- cubic Si5C3 (P-43m, No. 215), ε_biax = +3% in the (001) plane, all other strains zero: Tersoff (force field) E(ε) − E(0) 33.91 meV/atom, average in-plane stress (tensile positive) 12.28 GPa
- cubic BaSrHf2O6 (Fm-3m, No. 225): PBEsol atomic volume 14.1 A^3/atom
- tetragonal Ba2ZrTiO6 (P4/mmm, No. 123), (100) in-plane biaxial strain of +0.5%: PET-MAD-S 1.6 (machine-learned potential) E(ε) − E(0) 0.722 meV/atom, average in-plane stress (tensile positive) 1.665 GPa
- SrCaSn2O6 (P4/mmm): revTPSS (remark: doubtful: it includes the strain energy of another functional's geometry) E_form -2.27 eV per atom
- monoclinic FeNiB2 (Cm, No. 8): PBEsol theoretical density 7.343 g/cm³, nearest-neighbor distance averaged over all atoms 1.943 Å, length of lattice vector a 7.848 Å, unit-cell parameter b 6.028 Å, cell parameter along the c axis 5.207 Å, angle between the a and c axes of the conventional cell 90.92 °
- monoclinic Mo4SSe5Te2 (Pm, No. 6), -2.25% uniaxial strain parallel to [010]: PBE+D3(BJ) hole conductivity effective mass (directional harmonic mean) 1.354 m₀, E(ε) − E(0) 5.982 meV/atom, axial stress under uniaxial loading (tensile positive) -4.150 GPa
- G-phase Mn6Ni16Si7: PBE largest atomic spin magnetic moment 3.470 Bohr magnetons
- orthorhombic MoTl2B2 (Imm2, No. 44): LDA electronic density of states near the Fermi level (within about 0.2 eV) 0.380 states/eV per atom